Relaxed structures from a DFT study of the aqueous oxidation of the Ge-H bond of GeH2(SiH3)-H (a cluster model of SiGe) by H2O2 with F⁻; 3 further explicit waters, its parts already together, one-step oxidation

They can include metastable forms and fragments. Learned potentials proposed many of the starting structures.

The reactants' complex (1 F, 1 Ge, 14 H, 5 O and 1 Si atoms, charge -1, singlet), relaxed in B3LYP-D4 in a continuum of water:
22
pbc="F F F"
Si -1.004 2.54 0.244
Ge 1.21 2.293 -0.616
H 2.203 1.98 0.523
O 1.729 -1.771 -0.824
O 1.172 -3.09 -0.623
F -1.31 -2.553 -0.556
O 1.387 -0.837 1.688
O -1.241 -1.533 1.812
O -1.397 -0.439 -2.099
H -1.962 2.817 -0.856
H -1.437 1.314 0.96
H -1.043 3.68 1.199
H 1.294 1.157 -1.654
H 1.665 3.6 -1.299
H 1.672 -1.374 0.089
H 0.176 -2.912 -0.627
H 0.416 -1.018 1.791
H 1.474 0.128 1.72
H -1.328 -1.922 0.893
H -1.815 -0.752 1.811
H -1.359 -1.241 -1.512
H -0.502 -0.069 -2.062

The products' complex (1 F, 1 Ge, 14 H, 5 O and 1 Si atoms, charge -1, singlet), relaxed in B3LYP-D4 in a continuum of water:
22
pbc="F F F"
Si 0.331 2.67 0.349
Ge 2.02 1.025 -0.093
H 0.053 0.229 -2.224
O -0.747 0.526 -2.716
O 1.282 -0.376 -1.005
F -0.583 -1.498 0.464
O 0.084 -0.531 2.82
O -0.523 -4.094 0.118
O -2.531 -0.128 -0.614
H 0.831 3.634 1.364
H -0.897 2.017 0.866
H -0.002 3.414 -0.893
H 2.648 0.455 1.2
H 3.126 1.521 -1.042
H -1.465 0.363 -2.066
H 0.599 -0.834 -0.444
H -0.16 -0.897 1.931
H 0.968 -0.156 2.691
H -0.045 -4.238 -0.712
H -0.537 -3.108 0.233
H -1.818 -0.656 -0.163
H -2.636 0.662 -0.062
